At the GGA-PBEsol level, Mg$_{3}$HgSe$_{4}$ (P-43m, No. 215) shows a hole effective mass (harmonic mean over directions) of 0.351 m_0, a Hill shear modulus of 14.64 GPa, a Young's modulus (Voigt–Reuss–Hill average) of 39.90 GPa, a C$_{11}$ of 59.47 GPa and a C$_{12}$ of 43.03 GPa.

At the rVV10 level, Hf$_{2}$Se$_{3}$S (P-3m1, No. 164) shows a hole effective mass (harmonic mean over directions) of 0.485 m_0, a Hill shear modulus of 23.53 GPa, a Young's modulus (Voigt–Reuss–Hill average) of 58.06 GPa, a C$_{11}$ of 118.6 GPa, a C$_{12}$ of 24.45 GPa and a C$_{13}$ of 10.85 GPa.

According to HLE17, YBiO2I2 (P4mm) has a hole effective mass (harmonic mean over directions) of 0.798 m_0.

According to r²SCAN, Ag3AuTe2 (R32) has a hole effective mass (harmonic mean over directions) of 0.809 m_0.